Simulation summary

r2SCAN gives a (1 1 1)-oriented Ti4AgGa7Al4 surface (Immm) a surface energy of 1.01 J/m². r2SCAN predicts that Li2YSiN3 (C2/m) has a magnetic moment of 0.00 μB per atom. r2SCAN predicts that Mg2Zn22S23 (Pm) has a magnetic moment of 0.00 μB per atom. r2SCAN gives BaSnAs2 (I-42d) a calculated band gap of 0.72 eV. r2SCAN gives a (11-20)-oriented MgSc2SnO6 surface (R-3) a surface energy of 1.34 J/m². r²SCAN+rVV10 gives wadeite-type Tl2TiSi3O9 a formation energy of -2.71 eV per atom. r²SCANh predicts that Tl3BaSr8Nb12O39N (Pm) (no spin) has a density of 5.76 g/cm³. HSE06 gives CaAlSiN3 (Cc) a calculated band gap of 4.73 eV. In the lab, CaAlSiN3 (orthorhombic, Cmc21) shows a band gap of 4.91 eV. r²SCAN+rVV10 gives InAs a formation energy of -0.36 eV per atom. Experimentally, InAs (F-43m) has a formation enthalpy of -58.6 kJ/mol (298 K). r2SCAN gives Sc3In2N2 (R-3m) a calculated band gap of 0.00 eV. r2SCAN gives Sr7LaIr4Ta4O24 (R3) a formation energy of -2.67 eV per atom. HSE06 predicts that RbBi3O5 (P2_1/c) has a calculated least direct gap of 4.07 eV. PBEsol predicts that a (0 1 0)-oriented Pd5Au4Sn surface (Cmmm) has a surface energy of 1.23 J/m². r2SCAN predicts that a (11-21)-oriented Ta4Rh3 surface (P6/mmm) has a work function of 4.44 eV. PBEsol gives the (21-30) surface of Pd2HfGa (P63/mmc) a surface energy of 1.88 J/m². r2SCAN predicts that Rh15IrAs8 (P-42m) has a bulk modulus of 214 GPa.